Within r2SCAN+D3(BJ)-ATM, a neutral Hg-on-S antisite (site 5 of 6) in Cd4HgZnS6 [P3m1, #156] (vs. pure elements, 36 atoms/cell) is found to have a defect formation energy of 4.3 eV.